Computed values

We ran PBEsol on Co3 Cu2 Ru2 (C2/m, no. 12) and found that its average volume per atom is 11.5 Å³ per atom. We ran PBEsol on Bi1 Co1 Hf3 (P21/m, no. 11) and found that its formation enthalpy is -0.29 eV per atom.